DFT results

Task: estimate the r2SCAN+rVV10 result for 3-atom Au cluster on the clean buckled-dimer Si(100)-p(2×2) surface (most stable structure located, not reacted with the substrate) (remark: this method missed its lab check; may include a change of the surface itself; rests on an intact structure that is metastable against reacting with the surface).
Answer: cluster binding energy per atom vs. separated adatoms on the surface (positive = bound) 0.01 eV, energy to remove one atom from the cluster as an isolated adatom -0.09 eV, E/atom above the bulk metal 0.06 eV and binding energy per atom relative to free atoms (positive = bound) 3.76 eV

Q: What does r2SCAN+rVV10 give for a supported Ni_3 cluster on bare TiN(100) (most stable structure located, not reacted with the substrate) (remark: this method missed its lab check)?
A: The cluster binding energy per atom vs. separated adatoms on the surface (positive = bound) is 0.71 eV, the energy to remove one atom from the cluster as an isolated adatom is 0.97 eV, the E/atom above the bulk metal is 1.48 eV and the binding energy per atom relative to free atoms (positive = bound) is 3.37 eV.